Simulation summary

| Crystal | System | Theory | Remark | ⁷¹Ga quadrupolar coupling constant C_Q [MHz] |
|---|---|---|---|---|
| amorphous InGaZnO4 of low density (5.53 g/cm³) | Ga atom (bonded to 5 O; 3.93 Å from the defect) at an O vacancy (charge +2; the missing O was bonded to 2 In and 1 Ga; nearest metals In at 2.4 Å, In at 2.5 Å, Ga at 2.9 Å, Ga at 3.0 Å and Zn at 3.1 Å) | LAK on r²SCAN geometries | such values missed their lab check; a learned potential made the glass | 20.1 |